DFT results

| formula | symmetry | case | method | remark | result |
|---|---|---|---|---|---|
| MoSi2 | I4/mmm | free-standing 1.19 nm thick (101) film, 12 atomic layers, both faces Si-terminated and cut 0.99 Å above the next Mo layer, with 7.4 O atoms/nm² adsorbed in an ordered layer on the top face, 300 K, current along [010] | RPBE on rescaled r2SCAN geometries | not checked against measurements | ballistic conductance per width (Fermi level shifted by -0.2 eV) 8.03 G₀/nm; ballistic conductance per width (Fermi level shifted by -0.1 eV) 8.34 G₀/nm; ballistic conductance per width (Fermi level shifted by +0.1 eV) 5.63 G₀/nm; ballistic conductance per width (Fermi level shifted by +0.2 eV) 5.38 G₀/nm |
| MoP | P$\bar{6}$m2 | suspended (11$\bar{2}$0)-oriented film, 1.13 nm in thickness,, 7-atomic-layer slab, ordered Cl adsorption on the top side at a coverage of 5.6 × 10¹⁴ atoms/cm², conduction along [1$\bar{1}$00] at 300 K | PBEsol on rescaled r2SCAN geometries | not checked against measurements; functionals differ widely on its moments; the adsorbed atoms are so close that they probably repel and overlap | ballistic conductance per width (Fermi level shifted by -0.2 eV) 3.67 G₀/nm; ballistic conductance per width (Fermi level shifted by -0.1 eV) 3.80 G₀/nm; ballistic conductance per width (Fermi level shifted by +0.1 eV) 3.97 G₀/nm; ballistic conductance per width (Fermi level shifted by +0.2 eV) 4.54 G₀/nm |
| NbP | I4$_1$md | suspended (112)-oriented film, 1.09 nm in thickness,, asymmetric slab of 10 atomic layers, ordered O adlayer of 3.4 atoms/nm² on the Nb-terminated top surface, T = 300 K, transport along [1$\bar{1}$0] | PBEsol on rescaled r2SCAN geometries | not checked against measurements | ballistic conductance per width (Fermi level shifted by -0.2 eV) 1.65 G₀/nm; ballistic conductance per width (Fermi level shifted by -0.1 eV) 1.81 G₀/nm; ballistic conductance per width (Fermi level shifted by +0.1 eV) 2.22 G₀/nm; ballistic conductance per width (Fermi level shifted by +0.2 eV) 3.30 G₀/nm |
| NiSi | Pnma | suspended (100)-oriented film, 1.28 nm in thickness,, 20-atomic-layer slab, both surfaces Si-terminated, unrelaxed spacing of 0.87 Å to the subsurface Ni layer, ordered O adlayer (5.4 atoms/nm²) on the top surface, T = 300 K, transport along [001] | PBEsol on rescaled r2SCAN geometries | not checked against measurements | ballistic conductance per width (Fermi level shifted by -0.2 eV) 5.21 G₀/nm; ballistic conductance per width (Fermi level shifted by -0.1 eV) 5.22 G₀/nm; ballistic conductance per width (Fermi level shifted by +0.1 eV) 5.05 G₀/nm; ballistic conductance per width (Fermi level shifted by +0.2 eV) 4.97 G₀/nm |
| Ru$_2$Al$_3$ | I4/mmm | suspended (110)-oriented film, 0.22 nm in thickness,, 1 monolayer, 300 K, transport along [1$\bar{1}$0] | PBEsol on rescaled r2SCAN geometries | not checked against measurements | ballistic conductance per width (Fermi level shifted by -0.2 eV) 3.48 G₀/nm; ballistic conductance per width (Fermi level shifted by -0.1 eV) 3.69 G₀/nm; ballistic conductance per width (Fermi level shifted by +0.1 eV) 3.77 G₀/nm; ballistic conductance per width (Fermi level shifted by +0.2 eV) 3.53 G₀/nm |
| PtAl$_2$ | Fm$\bar{3}$m | suspended (100)-oriented film, 1.08 nm in thickness,, 7-atomic-layer slab, Al termination on both surfaces, 300 K, current ∥ [001] | RPBE on rescaled r2SCAN geometries | not checked against measurements | ballistic conductance per width 10.4 G₀/nm; ballistic conductance per cross-sectional area 0.734 ×10¹⁵ S/m²; ratio to the bulk's ballistic conductance per area 0.817; ratio to the bulk's conductivity (at the same constant relaxation time) 0.662 |
| TiSi$_2$ | Cmcm | suspended (010)-oriented film, 4.28 nm in thickness,, 31-atomic-layer slab, both surfaces Si-terminated, unrelaxed spacing of 1.99 Å to the subsurface Ti layer, T = 300 K, transport along [001] | PBEsol on rescaled r2SCAN geometries | not checked against measurements | ballistic conductance per width 22.7 G₀/nm; ballistic conductance per cross-sectional area 0.413 ×10¹⁵ S/m²; ratio to the bulk's ballistic conductance per area 1.08; ratio to the bulk's conductivity (at the same constant relaxation time) 0.938 |
| WC | P$\bar{6}$m2 | suspended (0001)-oriented film, 1.28 nm in thickness,, 9 atomic planes, W termination on each side, ordered Cl adsorption on the top surface at 6.8 atoms nm⁻², [1$\bar{1}$00] transport at 300 K | PBEsol on rescaled r2SCAN geometries | not checked against measurements; the adsorbed atoms are so close that they probably repel and overlap | ballistic conductance per width 6.30 G₀/nm; ballistic conductance per cross-sectional area 0.384 ×10¹⁵ S/m²; ratio to the bulk's ballistic conductance per area 1.27; ratio to the bulk's conductivity (at the same constant relaxation time) 1.04; ratio to the clean film's ballistic conductance (along the same crystal direction) 0.902 |
| ZrSi$_2$ | Cmcm | suspended (001)-oriented film, 0.73 nm in thickness,, at 300 K, for charge transport in the [1$\bar{1}$0] direction in a slab of 4 atomic planes | PBEsol on rescaled r2SCAN geometries | not checked against measurements | ballistic conductance per width (Fermi level shifted by -0.2 eV) 4.43 G₀/nm; ballistic conductance per width (Fermi level shifted by -0.1 eV) 4.91 G₀/nm; ballistic conductance per width (Fermi level shifted by +0.1 eV) 4.43 G₀/nm; ballistic conductance per width (Fermi level shifted by +0.2 eV) 3.97 G₀/nm |
| Pt2Si | I4/mmm | free-standing 0.61 nm thick (112) film, 3 atomic layers, 300 K, current along [1-10] | r²SCAN | not checked against measurements | ballistic conductance per width (Fermi level shifted by -0.2 eV) 2.44 G₀/nm; ballistic conductance per width (Fermi level shifted by -0.1 eV) 2.47 G₀/nm; ballistic conductance per width (Fermi level shifted by +0.1 eV) 2.59 G₀/nm; ballistic conductance per width (Fermi level shifted by +0.2 eV) 3.05 G₀/nm |
| AuAl2 | Fm-3m | free-standing 0.5 nm thick (100) film, 3 atomic layers, both faces Al-terminated, 300 K, current along [001] | r²SCAN | not checked against measurements | ballistic conductance per width 7.21 G₀/nm; ballistic conductance per cross-sectional area 1.12 ×10¹⁵ S/m²; ratio to the bulk's ballistic conductance per area 1.52; ratio to the bulk's conductivity (at the same constant relaxation time) 1.31 |
| HfSi2 | Cmcm | free-standing 0.97 nm thick (010) film, 6 atomic layers, both faces Si-terminated and cut 2.10 Å above the next Hf layer, 300 K, current along [001] | RPBE on rescaled r2SCAN geometries | not checked against measurements | ballistic conductance per width (Fermi level shifted by -0.2 eV) 10.4 G₀/nm; ballistic conductance per width (Fermi level shifted by -0.1 eV) 11.0 G₀/nm; ballistic conductance per width (Fermi level shifted by +0.1 eV) 9.59 G₀/nm; ballistic conductance per width (Fermi level shifted by +0.2 eV) 8.65 G₀/nm |
| Ti | P6$_3$/mmc | suspended (10$\bar{1}$0)-oriented film, 1.78 nm in thickness,, thickness 14 atomic layers, two Ti-terminated surfaces, each cut 0.85 Å above the underlying layer, T = 300 K, I ∥ [0001] | r²SCAN | not checked against measurements; magnetic here, unlike the bulk, perhaps spuriously; functionals differ widely on its moments; the density wasn't fully converged; its bands differ slightly from the self-consistent ones | ballistic conductance per width 12.9 G₀/nm; ballistic conductance per cross-sectional area 0.560 ×10¹⁵ S/m²; ratio to the bulk's ballistic conductance per area 0.817; ratio to the bulk's conductivity (at the same constant relaxation time) 0.655; share of the ballistic conductance in the majority spin channel 51 % |
| Mo | Im-3m | free-standing 1.18 nm thick (111) film, 13 atomic layers, with 5.8 H atoms/nm² adsorbed in an ordered layer on the top face, 300 K, current along [1-21] | PBEsol on rescaled r2SCAN geometries | not checked against measurements | ballistic conductance per width (Fermi level shifted by -0.2 eV) 7.24 G₀/nm; ballistic conductance per width (Fermi level shifted by -0.1 eV) 7.05 G₀/nm; ballistic conductance per width (Fermi level shifted by +0.1 eV) 8.35 G₀/nm; ballistic conductance per width (Fermi level shifted by +0.2 eV) 6.85 G₀/nm |
| TaSi$_2$ | P6$_2$22 | suspended (10$\bar{1}$0)-oriented film, 1.61 nm in thickness,, 23 atomic layers, symmetric Si termination, as-cut d$_{12}$ = 0.66 Å to the subsurface Si layer, T = 300 K, I ∥ [1$\bar{2}$10] | PBEsol on rescaled r2SCAN geometries | not checked against measurements | ballistic conductance per width 5.30 G₀/nm; ballistic conductance per cross-sectional area 0.256 ×10¹⁵ S/m²; ratio to the bulk's ballistic conductance per area 0.684; ratio to the bulk's conductivity (at the same constant relaxation time) 0.437 |
| Ni$_2$Al$_3$ | P$\bar{3}$m1 | suspended (10$\bar{1}$0)-oriented film, 2.84 nm in thickness,, 25-atomic-layer slab, Al termination on both surfaces, 300 K, current ∥ [0001] | PBEsol on rescaled r2SCAN geometries | not checked against measurements | ballistic conductance per width (Fermi level shifted by -0.2 eV) 14.9 G₀/nm; ballistic conductance per width (Fermi level shifted by -0.1 eV) 13.6 G₀/nm; ballistic conductance per width (Fermi level shifted by +0.1 eV) 13.6 G₀/nm; ballistic conductance per width (Fermi level shifted by +0.2 eV) 14.5 G₀/nm |